PBE run on β-Ge3N4 [P63/m], (0001) surface, 4.7 Å film finished: surface formation energy = 1.99 J/m2
PBEsol run on Cu5 Pt1 [P-3m1], (10-10)-oriented surface, 9.1 Å film finished: surface formation energy = 1.82 J/m2
r2SCAN+rVV10 run on As1 Br1 Zn2 [R3m], (11-20)-oriented surface, 10.1 Å film finished: surface formation energy = 0.37 J/m2
SevenNet-0 (machine-learned potential) run on Si4 Ta1 W1 [Cmmm], (010)-oriented surface, 12.0 Å film finished: surface formation energy = 1.19 J/m2
PET-OMat-S (machine-learned potential) run on Ni1 Si1 [Pmmn], (010)-oriented surface, 14.6 Å film finished: surface formation energy = 1.66 J/m2
PBE run on C2 Sc1 V1 [R-3m], (11-20)-oriented surface, 4.6 Å film finished: surface formation energy = 2.75 J/m2
RPBE+D3 run on stishovite (SiO2) [P42/mnm], (100) surface, 6.3 Å film (remark: doubtful: it includes the strain energy of another functional's geometry) finished: surface formation energy = 1.29 J/m2 [observed: SiO2 (phase not stated): mean surface energy = 0.287 J/m² (surface free energy in vacuo)]
r2SCAN run on Mg1 Zr1 [R-3m], (11-20)-oriented surface, 9.1 Å film finished: surface formation energy = 1.41 J/m2
PBE run on C2 In1 Sb1 Ti4 [P-6m2], (11-20)-oriented surface, 6.4 Å film finished: surface formation energy = 1.82 J/m2
PET-OMat-S (machine-learned potential) run on CsAuBr3 perovskite [I4/mmm], (100)-oriented surface, 11.9 Å film finished: surface formation energy = 0.06 J/m2
r2SCAN run on Fe2 Ni1 Ru1 [P4/mmm], (110)-oriented surface, 8.4 Å film (remark: doubtful: it includes the strain energy of another functional's geometry) finished: surface formation energy = 2.16 J/m2
LDA run on As1 Ir2 S2 Sb1 [P2_1], (001)-oriented surface, 5.9 Å film (remark: doubtful: it includes the strain energy of another functional's geometry) finished: surface formation energy = 1.41 J/m2
PBEsol run on C3 Ga4 [R-3m], (11-20)-oriented surface, 6.7 Å film finished: surface formation energy = 1.40 J/m2
PET-MAD-S 1.6 (machine-learned potential) run on wurtzite HgSe [P6_3mc], (11-20)-oriented surface, 4.3 Å film finished: surface formation energy = 0.17 J/m2
SevenNet-l3i5 (machine-learned potential) run on Cd3 S1 Se1 Te1 [Cm], (010)-oriented surface, 8.8 Å film finished: surface formation energy = 0.24 J/m2
PBEsol run on ordered GaP0.5As0.25Sb0.25 [R3m], (11-20)-oriented surface, 8.0 Å film finished: surface formation energy = 0.61 J/m2
PET-MAD-S 1.6 (machine-learned potential) run on ordered Ge0.5Sn0.5S0.5Se0.5 [R3m], (11-20)-oriented surface, 4.0 Å film finished: surface formation energy = 0.22 J/m2
WC run on Ru2 Si2 Y1 [I4/mmm], (100)-oriented surface, 6.2 Å film (remark: doubtful: it includes the strain energy of another functional's geometry) finished: surface formation energy = 2.42 J/m2
BLYP run on Fe1 S1 Te1 [P2_1/c], (010)-oriented surface, 5.9 Å film (remark: doubtful: it includes the strain energy of another functional's geometry) finished: surface formation energy = 0.06 J/m2
LDA run on rock-salt CaTe [Fm-3m], (110)-oriented surface, 11.1 Å film finished: surface formation energy = 0.78 J/m2
LDA run on Sn3Se2Te [Immm], (100) surface, 4.4 Å film (remark: doubtful: it includes the strain energy of another functional's geometry) finished: surface formation energy = 0.30 J/m2
PBEsol run on ordered In0.5Al0.5P0.5As0.5 [Pm], (010)-oriented surface, 6.1 Å film finished: surface formation energy = 0.76 J/m2
PBE run on ordered Zr0.5Ti0.5GeSi [C2], (100)-oriented surface, 4.4 Å film (remark: doubtful: it includes the strain energy of another functional's geometry) finished: surface formation energy = 1.25 J/m2
PET-MAD-S 1.6 (machine-learned potential) run on pyrite-type RuSe2, (001)-oriented surface, 5.9 Å film finished: surface formation energy = 1.06 J/m2
r2SCAN run on marcasite-type FeSe2 [Pnnm], (010)-oriented surface, 14.5 Å film (remark: doubtful) finished: surface formation energy = 1.11 J/m2
r2SCAN run on Cu1 O1 [P4_2/mmc], (101)-oriented surface, 5.0 Å film (remark: doubtful: it includes the strain energy of another functional's geometry) finished: surface formation energy = 0.68 J/m2
PBE run on Ag1 Au1 [R-3m], (11-20)-oriented surface, 8.8 Å film finished: surface formation energy = 0.88 J/m2
PET-OMAD-S (machine-learned potential) run on B2 TiOs [Pm-3m], (110) surface, 8.7 Å film finished: surface formation energy = 2.90 J/m2
PBE run on Ir, (001)-oriented surface, 21.1 Å film (remark: doubtful: it includes the strain energy of another functional's geometry) finished: surface formation energy = 2.76 J/m2
LDA run on PtGe2 [Pnnm], (001) surface, 5.8 Å film (remark: doubtful: it includes the strain energy of another functional's geometry) finished: surface formation energy = 1.28 J/m2
PET-MAD-S 1.6 (machine-learned potential) run on zinc-blende ZnS [F-43m], (110)-oriented surface, 5.7 Å film finished: surface formation energy = 0.58 J/m2
PBE run on Cu1 Ta1 [R-3m], (11-20)-oriented surface, 9.7 Å film (remark: doubtful: it includes the strain energy of another functional's geometry) finished: surface formation energy = 1.86 J/m2